Simulation summary

| crystal | space group | case | functional | remark | result |
|---|---|---|---|---|---|
| Al<sub>2</sub>O<sub>3</sub>/Ge(001) | - | Ge atom (bonded to 1 F at 1.77 Å, 1 O at 1.89 Å and 2 Ge at 2.45 to 2.54 Å; bonded to the added F; 0.1 Å into the amorphous Al2O3 from the interface) at a Ge dangling bond (backed by three Ge) with added F (charge 0; 0.4 Å into the amorphous Al2O3 from the interface) in a stack | HSE06 ΔSCF | atoms' shifts narrowly missed their lab check; one small model of the interface; the defect has rebonded away from its first site; includes this model's interface dipole | Ge 2p CLS vs. the average BE inside defect-free Ge 0.68 eV |
| Ge-I | - | Sb on a lattice site neighboring B on a lattice site, at the measured lattice, charge 0, atom: Ge with 3 Ge at 2.44 to 2.46 Å and 1 Sb at 2.65 Å, 2.6 Å from the defect | HSE06 ΔSCF on r²SCAN geometries | such values missed their lab check; one k-point can split like atoms by about 0.3 eV | Ge 2p core-electron binding energy shift (ΔCEBE) relative to the pristine lattice 0.19 eV |
| GeO<sub>2</sub>/Ge(001) | - | Ge atom (bonded to 4 O at 1.71 to 1.91 Å; 3.2 Å from the defect's centre; 3.2 Å into the amorphous GeO2 from the interface) at an O vacancy (charge 0; 4.9 Å into the amorphous GeO2 from the interface) in a stack | HSE06 ΔSCF | atoms' shifts narrowly missed their lab check; one small model of the interface; atoms move off their sites; includes this model's interface dipole; not converged with the cell's size | Ge 2p CLS vs. the average BE inside defect-free Ge 2.72 eV |
| Si<sub>0.5</sub>Ge<sub>0.5</sub> grown pseudomorphically on Si(001) | - | Ge atom (bonded to 3 Si at 2.41 to 2.56 Å; 2.1 Å from the defect's centre; 0.7 Å into the Si0.5Ge0.5 from the interface) at a Si vacancy (charge 0; 2.1 Å into the Si0.5Ge0.5 from the interface) in a stack | r²SCAN ΔSCF on HSE06 geometries | atoms' shifts narrowly missed their lab check; one small model of the interface | Ge 2p chemical shift relative to the same atom in the absence of the defect -0.25 eV |
| α-quartz GeO<sub>2</sub> | P3<sub>1</sub>21 | O-site vacancy neighboring a Ge-site vacancy, charge -2, atom: Ge with 5 O at 1.81 to 1.93 Å, 2.2 Å from the defect | HSE06 ΔSCF on r²SCAN geometries | such values missed their lab check; an unsure alignment | Ge 2p core-electron binding energy shift (ΔCEBE) relative to the pristine lattice -1.06 eV |
| wurtzite GaN | - | Sc-for-Ga substitution neighboring a Ge-for-Ga substitution, charge +1, atom: Ge with 4 N at 1.86 to 1.89 Å, part of the defect | HSE06 ΔSCF on r²SCAN geometries | such values missed their lab check | Ge 2p XPS chemical shift vs. Ge on the Ga site (q = +1) -0.06 eV |
| 2H-AlN | - | Sc-for-Al substitution neighboring a Ge-for-Al substitution, charge -1, atom: Ge with 3 N at 1.99 Å, part of the defect | PBEsol ΔSCF on r²SCAN geometries | such values missed their lab check | Ge 2p XPS chemical shift vs. Ge on the Al site (q = +1) -2.24 eV |
| hexagonal La<sub>2</sub>O<sub>3</sub> | - | O-site vacancy neighboring a Ge-for-La substitution, charge +3, on the O site with 6 La at 2.73 Å and the O site with 4 La at 2.37 to 2.45 Å, atom: Ge with 4 O at 1.78 to 1.80 Å, part of the defect | PBEsol ΔSCF on r²SCAN geometries | such values missed their lab check | Ge 2p XPS chemical shift vs. Ge on the La site (q = +1) 0.11 eV |
| HfO<sub>2</sub>/SiO<sub>2</sub> gate stack on Si<sub>0.75</sub>Ge<sub>0.25</sub>(001) biaxially strained to Si | - | Ge atom (bonded to 3 Si at 2.40 to 2.48 Å; 2.0 Å from the defect's centre; 7.4 Å into the Si0.75Ge0.25 from the Si0.75Ge0.25/SiO2 interface at the channel's lower face) at a Si vacancy (charge -1; spin moment 1 μB; 7.3 Å into the Si0.75Ge0.25 from the Si0.75Ge0.25/SiO2 interface at the channel's upper face) in a stack | r²SCAN ΔSCF on HSE06 geometries | atoms' shifts narrowly missed their lab check; one small model of the interface; the alloy is an ordered stand-in; the mean of any spin-split line | Ge 2p chemical shift relative to the same atom in the absence of the defect -0.96 eV |
| SiO<sub>2</sub> on the (001) surface of relaxed Si<sub>0.25</sub>Ge<sub>0.75</sub> | - | Ge atom (bonded to 1 F at 1.76 Å, 2 Si at 2.37 to 2.44 Å and 1 Ge at 2.47 Å; bonded to the added F; 1.5 Å into the Si0.25Ge0.75 from the interface) at a Ge dangling bond (backed by two Si and one Ge) with added F (charge 0; 0.6 Å into the Si0.25Ge0.75 from the interface) in a stack | HSE06 ΔSCF | atoms' shifts narrowly missed their lab check; one small model of the interface; the alloy is an ordered stand-in | E<sub>B</sub>(Ge 2p) − ⟨E<sub>B</sub>⟩(Ge 2p inside defect-free Si<sub>0.25</sub>Ge<sub>0.75</sub>) 0.48 eV |